Calculated properties

| crystal | space group | functional | remark | energy of mixing from YGaO2Se and ScGaO2Se in the P4mm structure [meV/atom] |
|---|---|---|---|---|
| tetragonal YScGa2O4Se2 | I4mm, No. 107 | HSE | doubtful: it includes the strain energy of another functional's geometry | -0.765 |